| compound | space group | method | calculated E_gap [eV] |
|---|---|---|---|
| SnCu2Y2Ge | P3m1 | HSE06 | 0.00 |